TaSnS4 (P2/m) by rev-vdW-DF2 -> mean atomic volume 22.2 Å³/atom
Si6SnC5 (P31m) by PBEsol+D3(BJ) -> mean atomic volume 12.3 Å³/atom
InGaAlAs3 (P3m1) by DFT-PBEsol -> B0 66 GPa
orthorhombic PdSi by MS2 (remark: doubtful: it includes the strain energy of another functional's geometry) -> E_form -0.45 eV atom⁻¹ [experiment: formation enthalpy -54 kJ/mol]